First-principles data

| compound | space group | system | functional | remark | result |
|---|---|---|---|---|---|
| TlSe | P63/mmc | +1% biaxial strain in the (0001) plane | DFT (PBE) | doubtful | strain-induced change in total energy 1.342 meV per atom |
| GeSiO4 | P-421m | +0.5% uniaxial strain along [001] | DFT (PBEsol) | - | strain-induced change in total energy 0.303 meV per atom; uniaxial stress σ (positive in tension) 2.505 GPa |
| Pb2AlNbO6 | Pmm2, #25 | under biaxial strain of -0.75% in the (001) plane | PET-MAD-S 1.6 (machine-learned potential) | - | strain-induced change in total energy 1.154 meV per atom; mean biaxial stress (tension positive) -1.974 GPa |
| ZrTiO4 | C2/m, #12 | under biaxial strain of -0.5% in the (001) plane | DFT (PBE) | - | strain-induced change in total energy 0.562 meV per atom; mean biaxial stress (tension positive) -1.309 GPa |